{"compound": "bare silicon (001) surface with a 2×1 reconstruction", "system": "band of the scissor of GeH2 bonded to Ge (mixed with the scissor of GeH2 bonded to two Ge; one mode per cell) at the reacting site after the step Ge2H6(g) → Ge2H5* + H* (at the two atoms of one dimer (bare Ge and bare Ge)), 2.4 nm² per periodic cell", "method": "rev-vdW-DF2", "remark": "the product may have lower forms", "harmonic normal-mode frequency [cm-1]": 803}
{"compound": "CH2OH adsorbed on Ru(0001) precovered with 1.3 dmbd per nm²", "system": "1.59 nm² cell, dmbd: 2,3-dimethylbutadiene", "method": "RPBE//rev-vdW-DF2", "remark": "the same calculation in rev-vdW-DF2 missed its lab check on clean surfaces; the clean surface's cell may differ in width", "change in adsorption energy relative to the clean surface (positive = weaker binding) [eV]": 0.16}
{"compound": "chlorinated monoclinic HfO2(-111), with 9.2 Cl per nm²", "system": "reaction Hf* + 4 Cl* + 4 CF3COOH(g) → Hf vacancy + Hf(CF3COO)4(g) + 4 HCl(g) at a top Hf atom (originally bonded to 4 O and 3 Cl), 1.31 nm² cell", "method": "HSE06-D3(BJ)//r²SCAN+rVV10", "remark": "r2SCAN+rVV10 missed its lab check on which materials etch; includes the strain of a crowded layer; may include a rearrangement of the surface", "overall reaction energy per atom removed [eV]": 2.13}
{"compound": "TS1 for aqueous acid hydrolysis of the Si-N bond in the silicon nitride cluster Si(NHSiH3)(OH)2-NHSiH3 with H3O⁺", "system": "3 further explicit waters, etchant at 1 mol/L, associative path; at this point: Si-O forms", "method": "ωB97M-V/SMD//B3LYP-D4", "Wiberg index of the scissile Si–N bond to the leaving group": 0.48, "leaving-nitrogen IAO charge [e]": -0.94, "Wiberg index of the developing Si···O bond": 0.20}
{"compound": "sinoite (Si2N2O)", "system": "Co_Si, charge +1, spin 3, about C1 symmetry, nucleus: N with 2 Si at 1.75 to 1.76 Å and 1 Co at 1.90 Å, 1.9 Å from the atom with the most spin", "method": "r²SCAN on HSE06 geometries", "remark": "in a test radical the isotropic part was over 25% off the all-electron value", "isotropic hyperfine parameter A_iso of ¹⁴N [MHz]": 12.2, "¹⁴N anisotropic hyperfine constant b (A∥ = a + 2b) [MHz]": 3.55}
{"compound": "rhombohedral TiBaO3", "system": "Ru_Ba", "method": "r²SCAN with HSE06 band edges", "ZPL position for hole capture by a center of charge +1 [eV]": 2.02, "Franck–Condon shift for hole capture at charge +1 [eV]": 0.95, "average phonon energy for hole capture in charge state +1 [meV]": 54, "lower bound to the Huang-Rhys S factor for hole capture at a centre in charge state +1": 17.8, "classical hole capture barrier (q = +1) [eV]": 0.30, "300 K emission peak width (FWHM) for capture of a VBM hole by the +1 charge state [eV]": 0.60}
{"compound": "cubic Al4Sb3As", "space_group": "P-43m, No. 215", "system": "K_Al, chemically ordered alloy", "method": "r²SCAN+rVV10 with HSE06 band edges", "remark": "not converged with the cell's size; spin-orbit coupling matters here, and is left out", "charge-state transition level (+/0) referenced to the VBM [eV]": 0.26, "charge-state transition level (+/0) under the CBM [eV]": 1.16}
{"compound": "S-for-Ir substitution at the CSL interface of IrAl(110) and WC-type TaN(0001) (Ta-terminated)", "system": "one impurity atom per 1.14 nm², near-coincidence match of 9:16 surface cells, in-plane rotation 5.9°, misfit accommodated by straining TaN -0.4% and -4.2%", "method": "DFT-PBEsol", "remark": "not checked against measurements; an idealized interface, with no sites tried inside the TaN", "lowest segregation energy, referenced to a substitutional site in bulk IrAl (negative values favour segregation) [eV]": -1.91}